DFT results

| Formula | Space group | System | Theory | Remark | Result |
|---|---|---|---|---|---|
| Al$_4$OsNiB$_4$ | P4/m | - | hybrid DFT (HSE06) | doubtful: it includes the strain energy of another functional's geometry | mixing energy relative to NiAl$_2$B$_2$ and OsAl$_2$B$_2$ in the P4/mbm structure -1.715 meV atom⁻¹ |
| Al$_3$Ag$_8$ | C2/m | - | DFT (PBEsol) | - | ΔH$_f$ -0.10 eV/atom |
| Pd$_2$CoFe (100) surface | I4/mmm | 7.5 Å thin film | hybrid DFT (HSE06) | - | computed band gap 0.00 eV |
| Co$_3$FeSc$_4$ (100) surface | I4/mmm | 8.7 Å thin film | hybrid DFT (HSE06) | doubtful: it includes the strain energy of another functional's geometry | specific surface energy 0.55 J/m² |